First-principles data

[PBEsol] NiHf8C4S8 (P3m1) (remark: the magnetic order is undecided): total magnetic moment per atom = 0.02 Bohr magnetons per atom
[r2SCAN] Sr2TiSiO6 (Fm-3m): total magnetic moment per atom = 0.00 Bohr magnetons per atom
[r2SCAN] LiAsTeO6 (P-31c): total magnetic moment per atom = 0.00 Bohr magnetons per atom
[r2SCAN] Tl2U2O7 (Imma): total magnetic moment per atom = 0.00 Bohr magnetons per atom